Simulation summary

## YInV2O8 in I-4m2
r2SCAN results
formation enthalpy: -2.75 eV atom⁻¹

## calcium orthogermanate in Fddd, germanium-site aluminum, 1 in 6
TASK results
calculated width of the largest electronic gap close to EF: 5.704 eV
calculated energy of the lowest unoccupied state relative to the highest occupied state: 0.019 eV

## MnNi3Ga, slab cut parallel to the (110) plane, about 8 Å thick (on the ordered crystal's own axes), with Pt for the outermost Ni
PBEsol results
remark: doubtful: the cells may differ in a second way, such as a distortion that only some of them made, so their differences needn't come from the stated change
net spin moment: 0.87 μ_B/atom

## Fe8Al in I4/mmm
HSE06 results
electronic density of states near the Fermi level (within about 0.4 eV): 0.375 states/eV per atom
degree of spin polarisation around EF: -45.41 %
highest spin magnetic moment among all atomic sites: 2.985 μ_B

## Sb3Se4 in R-3m, selenium-site sulfur (3-fold site), 1 in 16
HSE06+D3(BJ) results
substitution energy E_sub: 0.00 eV

## PuPd2Si2 in Fmmm, neutral N interstitial, 30-atom cell
HSE06 results
net spin magnetization integrated over the cell: 0.321 μ_B
highest spin magnetic moment among all atomic sites: 5.089 μ_B

## CaPd2P2 in P2/m
HSE06 results
electronic density of states near the Fermi level (within about 0.4 eV): 0.255 states/eV per atom

## Cs2KNa3I6 in Cm
SOGGA results
remark: doubtful: it includes the strain energy of another functional's geometry
formation enthalpy: -1.48 eV atom⁻¹

## Hf2Pd in Fd-3m
LDA results
electronic density of states near the Fermi level (within about 0.4 eV): 1.119 states/eV per atom

## NaLi3Po4Se4S4 in C222
PET-MAD-S 1.6 (machine-learned potential) results
maximum zone-centre phonon frequency ω_max of the modelled cell: 264.2 cm-1
ΔH_mix relative to NaPoSeS (I-4m2) and LiPoSeS (I-4m2): -0.102 meV per atom

## Zr4AuAs in P4/mcc
HSE06 results
electronic density of states near the Fermi level (within about 0.4 eV): 0.603 states/eV per atom

## (001) MoAl2 surface in Cmcm, 9.2 Å film
SCAN+rVV10 results
remark: doubtful: it includes the strain energy of another functional's geometry
E_surf: 2.61 J/m^2

## (001) BaPtAl2 surface in Cmcm, 14.6 Å film
rev-vdW-DF2 results
work function φ: 3.49 eV

## (100) Sr2Fe2OSe2F2 surface in I4/mmm, 6.0 Å film
HSE06 results
remark: doubtful: the result may owe much to the strain of another method's geometry
work function φ: 3.71 eV

## L12 Ag3In, indium-site lithium, 1 in 8
r2SCAN results
electronic density of states near the Fermi level (within about 0.4 eV): 0.277 states/eV per atom

## Li3SrNb4O12 in Im-3, neutral Li vacancy, 40-atom cell, from the pure elements
r2SCAN-L results
remark: doubtful: it includes the strain energy of another functional's geometry
defect formation enthalpy ΔHf: 2.17 eV

## triiron silicide in Fm-3m, iron-site hafnium (next to 4 Fe and 4 Si), 1 in 24
r2SCAN results
electronic density of states near the Fermi level (within about 0.4 eV): 0.670 states/eV per atom
degree of spin polarisation around EF: -44.43 %
net spin magnetization integrated over the cell: 51.71 μ_B
highest spin magnetic moment among all atomic sites: 2.765 μ_B

## CaMgAuIn in C2/m
PBEsol results
bulk elastic modulus: 55 GPa

## (001) NbPtGe surface in Pnma, 15.0 Å film
optB88-vdW results
remark: doubtful: it includes the strain energy of another functional's geometry
E_surf: 1.75 J/m^2

## AgZn4 in I4/m
r2SCAN results
calculated energy gap: 0.00 eV

## Ti7As2S2 in Imm2, O substituting for S, 1 in 6
LDA results
electronic density of states near the Fermi level (within about 0.4 eV): 0.700 states/eV per atom

## La4Sc in I4/mmm
PBEsol results
bulk elastic modulus: 30 GPa

## wurtzite beryllium oxide
HSE06 results
calculated width of the largest electronic gap close to EF: 9.585 eV
calculated energy of the lowest unoccupied state relative to the highest occupied state: 9.585 eV
measured: band gap = 10.6 eV

## BaWFeP2 in I-4m2
PET-OMat-S (machine-learned potential) results
single-crystal elastic constant C44: 38.45 GPa
Poisson's ratio νH in the Hill approximation: 0.329
longitudinal wave velocity of the polycrystalline aggregate: 4.051 km/s
transverse wave speed cT in a polycrystalline solid: 2.046 km/s
Debye temperature from elastic constants: 251.4 K

## (100) YbAg2Si2 surface in I4/mmm, 8.3 Å film
r2SCAN results
remark: doubtful
electronic density of states near the Fermi level (within about 0.2 eV): 1.303 states/eV per atom

## (010) cesium selenide surface in Fdd2, 9.6 Å film
PBEsol results
⟨dNN⟩: 3.476 Å
z_max − z_min of the slab's atomic positions: 7.449 Å
closest atom–atom distance: 3.471 Å

## In7GeN6As2 in Pmm2, far pair
HSE03 results
remark: doubtful: it includes the strain energy of another functional's geometry
energy of the pair relative to the two isolated defects: 0.303 eV

## Li3AlGa2O6 in C2/m, lithium-site lead (site 2 of 2), 1 in 12
AM05 results
calculated width of the largest electronic gap close to EF: 3.166 eV
calculated energy of the lowest unoccupied state relative to the highest occupied state: 0.000 eV

## (001) IrIn2O6 surface in Pnnm, 17.4 Å film
HSE06 results
calculated energy gap: 0.00 eV

## Ba3Ta2O7 in I4/mmm, tantalum-site yttrium, 1 in 4
r2SCAN+SOC results
electronic density of states near the Fermi level (within about 0.4 eV): 0.244 states/eV per atom

## pyrochlore Lu2Zr2O7 in Fd-3m
MACE-MPA-0 (machine-learned potential) results
Poisson's ratio νH in the Hill approximation: 0.277
longitudinal wave velocity of the polycrystalline aggregate: 6.137 km/s
transverse wave speed cT in a polycrystalline solid: 3.409 km/s
Debye temperature from elastic constants: 480.9 K

## CuFeCoSn2 in Pmma
PBEsol results
Poisson's ratio νH in the Hill approximation: 0.283
longitudinal wave velocity of the polycrystalline aggregate: 4.991 km/s
transverse wave speed cT in a polycrystalline solid: 2.746 km/s
Debye temperature from elastic constants: 369.1 K